Task: estimate the r2SCAN+U result for MnAlIrO6 [P-31c].
Answer: mean atomic volume 9.5 Å³/atom

Q: What does r2SCAN give for MnNi3Ga2 [P4/mmm]?
A: The unscreened Drude plasma frequency ħω_p is 4.98 eV, the smallest eigenvalue of the unscreened plasma frequency tensor is 2.71 eV, the lowest plasmon frequency is 15.91 eV, the plasmonic figure of merit −ε′/ε″ at 633 nm is 0.24, the α<sub>s</sub> (opaque sample) is 40 % and the visible light transmission (VLT) through a 10 nm film is 37 %.

Task: estimate the r2SCAN result for ScZr2In [I4/mmm].
Answer: average spin moment per Sc atom including induced moments 0.83 Bohr magnetons

Q: What does r2SCAN give for MnPd3O8 [R-3m]?
A: The largest magnetic moment from the spin density integrated over an atomic sphere is 2.53 Bohr magnetons.

Task: estimate the r2SCAN result for TiRh4Zn2Ge [P4/mmm].
Answer: worst-axis resistivity scaling figure of merit ρ<sub>0</sub> × λ 22.6 ×10⁻¹⁶ Ω m²

Q: What does r2SCAN give for Rh<sub>4</sub>Pd<sub>2</sub>In<sub>2</sub>C [No. 123]?
A: The shear modulus μ is 70.6 GPa, the E-modulus is 189 GPa, the Poisson's ratio (μ) is 0.34, the ρ is 11 g/cm3, the K is 194 GPa and the universal anisotropic index is 0.43.

Q: What does r2SCAN give for MgV4Ru5 [P4/mmm]?
A: The ε<sub>2</sub> at 0.5 eV excluding the intraband (Drude) term is 66, the ε<sub>2</sub> at 0.75 eV excluding the intraband (Drude) term is 50, the ε<sub>2</sub> at 1 eV excluding the intraband (Drude) term is 34, the ε<sub>2</sub> at 1.25 eV excluding the intraband (Drude) term is 33, the ε<sub>2</sub> at 1.5 eV excluding the intraband (Drude) term is 41 and the ε<sub>2</sub> at 2 eV excluding the intraband (Drude) term is 42.

Task: estimate the r2SCAN result for LiZnP3O9 [P212121].
Answer: a-axis hole effective mass 7.8 m₀, hole effective mass along the c axis 16 m₀ and hole effective mass along [010] 20 m₀

Q: What does r2SCAN give for KYbMo<sub>2</sub>O<sub>8</sub> [No. 60]?
A: The number of 3p electrons per potassium atom in filled states is 6.0, the potassium 3p band centre (filled states only, valence band top at zero) is -11.02 eV, the number of 5d electrons per ytterbium atom in filled states is 1.1, the ytterbium 5d band centre (filled states only, valence band top at zero) is -3.30 eV, the number of 4f electrons per ytterbium atom in filled states is 13 and the ytterbium 4f band centre (filled states only, valence band top at zero) is -1.39 eV.

Task: estimate the r2SCAN + spin-orbit coupling result for KAsIF3 [P-1].
Answer: VB spin splitting 0.00 meV, valence-band linear Rashba/Dresselhaus spin-splitting coefficient 0.00 eV Å, SOC-induced conduction-band spin splitting 0.00 meV and CB spin-splitting coefficient α 0.00 eV Å

Task: estimate the r2SCAN+U result for Co<sub>2</sub>Fe<sub>3</sub>Sn(PO<sub>4</sub>)<sub>6</sub> [No. 1].
Answer: Fermi-level DOS projected onto Co 3d orbitals (per eV per Co atom) 1.15, Fermi-level DOS projected onto Fe 3d orbitals (per eV per Fe atom) 0.062, Fermi-level DOS projected onto Sn 5s orbitals (per eV per Sn atom) 0.001, Fermi-level DOS projected onto Sn 5p orbitals (per eV per Sn atom) 0.004, Fermi-level DOS projected onto P 3p orbitals (per eV per P atom) 0.003 and Fermi-level DOS projected onto O 2p orbitals (per eV per O atom) 0.23

Q: What does r2SCAN give for CaAu<sub>4</sub>Zn<sub>9</sub> [No. 140]?
A: The principal EFG component V<sub>zz</sub> at the Ca site is 0.32 ×10²¹ V/m², the electric field gradient asymmetry η at the calcium nucleus is 0.00, the absolute value of eQV_zz/h at the calcium nucleus is 0.316 MHz and the frequency of the uppermost Ca NQR line is 0.068 MHz.

Q: What does r2SCAN+rVV10 give for NiTe<sub>2</sub> [No. 186]?
A: The shortest Ni–Te bond length is 2.56 Å.

Q: What does r2SCAN+U give for Ni(NO<sub>3</sub>)<sub>3</sub> [No. 46] (remark: metallic, and in good metals electrons carry most of the heat)?
A: The Pugh's ratio B/G is 3.25, the compressional wave velocity is 4.22 km/s, the transverse sound velocity is 1.97 km/s, the Debye-averaged speed of sound is 2.22 km/s, the Debye temperature is 263 K and the minimum lattice contribution to the thermal conductivity is 0.72 W/(m K).

Q: What does r2SCAN give for Yb<sub>2</sub>In [No. 62]?
A: The plasma frequency ω<sub>p</sub> is 1.68 eV, the RMS Fermi velocity is 1.49 ×10⁵ m/s, the λ × ρ<sub>0</sub> is 28.6 ×10⁻¹⁶ Ω m², the lowest free-carrier plasma energy is 1.44 eV, the maximum plasma energy ħω_p is 1.85 eV and the ρ<sub>0λ</sub> along the best axis is 24.1 ×10⁻¹⁶ Ω m².

Task: estimate the HSE06 result for PdP<sub>2</sub>O<sub>6</sub> [No. 15].
Answer: calculated E<sub>g</sub> (direct) 3.98 eV and calculated band gap with SOC 3.86 eV

Q: What does r2SCAN+rVV10 give for LiBaSb [No. 194]?
A: The bulk modulus is 34 GPa.

Q: What does r2SCAN give for MgZr<sub>3</sub>C<sub>2</sub> [No. 194]?
A: The mean atomic volume is 17.2 Å³/atom.

Task: estimate the r2SCAN result for Ca2Cu2Au [C2/m].
Answer: worst-axis resistivity scaling figure of merit ρ<sub>0</sub> × λ 23.9 ×10⁻¹⁶ Ω m²

Task: estimate the r2SCAN result for ZrNb<sub>3</sub> [No. 71].
Answer: real permittivity ε′ at 633 nm -6.7 and ε<sub>2</sub> at 633 nm 14

Q: What does r2SCAN give for δ-ZnAu<sub>2</sub>(CN)<sub>4</sub>?
A: The average partial charge on zinc by Bader partitioning is 1.39 e, the average partial charge on gold by Bader partitioning is 0.35 e, the average partial charge on carbon by Bader partitioning is 0.94 e and the average partial charge on nitrogen by Bader partitioning is -1.46 e.

Task: estimate the r2SCAN+rVV10 result for Ca3AsP [P21/c].
Answer: energy separation between the two highest valence bands 0.08 eV

Q: What does r2SCAN give for Ag<sub>2</sub>CuPtO<sub>4</sub> [No. 10]?
A: The electron effective mass along the b axis is 0.51 m₀, the m<sub>e</sub>* at 10° from [101] is 0.64 m₀ and the m<sub>e</sub>* at 9° from [10−1] is 1.8 m₀.

Q: What does r2SCAN give for CaLaAg4Si4 [P4/mmm] (remark: metallic, and in good metals electrons carry most of the heat)?
A: The Pugh's ratio B/G is 1.76, the compressional wave velocity is 5.09 km/s, the transverse sound velocity is 2.89 km/s, the Debye-averaged speed of sound is 3.22 km/s, the Debye temperature is 356 K and the minimum lattice contribution to the thermal conductivity is 0.84 W/(m K).

Q: What does r2SCAN give for RhPt2Zn6 [C2/m]?
A: The principal EFG component V<sub>zz</sub> at the Rh site is 5.91 ×10²¹ V/m² and the electric field gradient asymmetry η at the rhodium nucleus is 0.21.

Task: estimate the r2SCAN result for Ti<sub>2</sub>Pd<sub>2</sub>InBi [No. 122].
Answer: pressure coefficient of the band gap dE_g/dP 5.0 meV/GPa, calculated hydrostatic deformation potential of the gap (dE_g/dlnV) -0.59 eV, calculated derivative of the smallest direct gap with respect to ln V -0.59 eV and K 118 GPa

Task: estimate the r2SCAN+U result for PbCuCoF6 [C2/c].
Answer: E<sub>form</sub> -2.23 eV per atom

Q: What does r2SCAN give for Hf<sub>2</sub>O [No. 58]?
A: The mean imaginary dielectric constant ε₂ due to interband transitions at wavelengths of 800 to 2500 nm is 23.

Measurements on SrHfO3 (cubic perovskite, Pm-3m) find a band gap of 6.1 eV.
Q: What does GW (G0W0@r2SCAN) give for tetragonal perovskite SrHfO<sub>3</sub>?
A: The calculated VBM–CBM gap is 6.39 eV.

Task: estimate the r2SCAN shifted to the HSE06 gap result for Sr<sub>3</sub>AgF<sub>7</sub> [No. 63].
Answer: refractive index extrapolated to infinite wavelength 1.50, high-frequency dielectric constant 2.25, n(589 nm) 1.51, long-wavelength Δn 0.009, 589 nm birefringence 0.009 and V<sub>d</sub> 72

Q: What does r2SCAN+U give for Ca<sub>2</sub>CoNbO<sub>6</sub> [No. 14]?
A: The electron effective mass for density of states calculations is 2.1 m₀, the N<sub>c</sub> at 300 K is 7.6e+19 cm⁻³, the energy difference between the first and second conduction bands is 0.00 eV, the valence-band hole effective mass is 4.7 m₀, the hole density-of-states effective mass is 10 m₀ and the effective valence band density of states (300 K) is 8.5e+20 cm⁻³.

Task: estimate the r2SCAN + spin-orbit coupling result for Cs<sub>5</sub>P<sub>5</sub>Se<sub>12</sub> [No. 81].
Answer: VB spin splitting 16 meV, valence-band linear Rashba/Dresselhaus spin-splitting coefficient 0.21 eV Å and SOC-induced conduction-band spin splitting 0.00 meV